Simulation summary

Within DFT (LDA), cubic CsSrIrH6 (F-43m, cubic) is found to have an average electron effective mass of 0.92 m_e.
Within DFT-r2SCAN, RbLiSe (P-6m2) is found to have an average electron effective mass of 0.31 m_e.
rhombohedral NaBiSe2 (R3m, rhombohedral) was studied in WC, where its average electron effective mass equals 0.16 m_e.
Within SOGGA, tetragonal GaMoO4F (P4/nmm, tetragonal) is found to have an average electron effective mass of 1.38 m_e.
Rb3AlGa2Bi3H3 (R3) was studied in DFT (LDA) (remark: doubtful: the gap is so narrow that the bands may be inverted), where its average electron effective mass equals 0.02 m_e.
Within DFT-PBEsol, monoclinic Zn3HgSSeTe2 (Cm, monoclinic) is found to have an average electron effective mass of 0.06 m_e.
Within DFT-PBEsol, triclinic YLu3S8 (P1, triclinic) is found to have an average electron effective mass of 0.37 m_e.
SrCaNBr (P-3m1) was studied in SG4, where its average electron effective mass equals 0.74 m_e.
monoclinic Al4Si4Te3S (Pm, monoclinic) was studied in r²SCAN+rVV10, where its average electron effective mass equals 0.57 m_e.
Within TPSS, PtSeBr2 (P21/m) is found to have an average electron effective mass of 0.52 m_e.
SnHgS2 (R3m) was studied in TASK (remark: doubtful), where its average electron effective mass equals 0.24 m_e.
tetragonal Mg2CdZnO4 (P-4m2, tetragonal) was studied in revTPSS, where its average electron effective mass equals 0.23 m_e.
Within DFT-r2SCAN, monoclinic Ca2P2O7 (C2/m, monoclinic) is found to have an average electron effective mass of 0.53 m_e.
SrSnP2O8 (C2/m) was studied in HLE17, where its average electron effective mass equals 0.88 m_e.
Within DFT (LDA), trigonal Ca2MgTe3 (P-3m1, trigonal) is found to have an average electron effective mass of 0.38 m_e.
trigonal ZrSn2S2Se4 (P3m1, trigonal) was studied in r²SCAN+rVV10, where its average electron effective mass equals 0.49 m_e.
triclinic Na3LiH4Se4 (P1, triclinic) was studied in optB88-vdW, where its average electron effective mass equals 0.37 m_e.
Within r²SCAN+D4, Ca4NPSe (Cmcm) is found to have an average electron effective mass of 0.39 m_e.
tetragonal TiSiO4 (I-4m2, tetragonal) was studied in PBEsol+U (remark: doubtful), where its average electron effective mass equals 1.25 m_e.
ThSeF2 (Pmmn) was studied in DFT (LDA), where its average electron effective mass equals 2.60 m_e.
Within r²SCAN+D3(BJ), CaBiAlO4 (C2/m) is found to have an average electron effective mass of 0.58 m_e.
rhombohedral Ba6MgZnO8 (R32, rhombohedral) was studied in DFT-r2SCAN, where its average electron effective mass equals 0.61 m_e.
Within DFT-r2SCAN, Pb4Cd2Se5S (C2/m) (remark: doubtful) is found to have an average electron effective mass of 0.17 m_e.
Within SCAN, tetragonal TlNaCdSnS4 (I-4, tetragonal) is found to have an average electron effective mass of 0.55 m_e.
CaMg5Sb4 (P-3m1) was studied in DFT-r2SCAN, where its average electron effective mass equals 0.31 m_e.
Within HISS, ScSbCr2O6 (R3) (remark: not the ground state; doubtful) is found to have an average electron effective mass of 1.39 m_e.
Within optB88-vdW, trigonal Hf2SnS2Se4 (P3m1, trigonal) is found to have an average electron effective mass of 0.49 m_e.
Within PBEsol+D3(BJ), rhombohedral CdGeIn4O8 (R3m, rhombohedral) (remark: doubtful: the gap is so narrow that the bands may be inverted) is found to have an average electron effective mass of 0.84 m_e.
Within DFT (LDA), monoclinic Mg2ZrTiN4 (P2/m, monoclinic) (remark: doubtful) is found to have an average electron effective mass of 0.38 m_e.
Within MS1, CaZrSe2 (P63/mmc) (remark: doubtful: the gap is so narrow that the bands may be inverted) is found to have an average electron effective mass of 0.62 m_e.
orthorhombic Ba2CdS3 (Immm, orthorhombic) was studied in v2-sregTM, where its average electron effective mass equals 0.31 m_e.
triclinic HgGaAlSeTe3 (P1, triclinic) was studied in PBEsol+D3(BJ), where its average electron effective mass equals 0.12 m_e.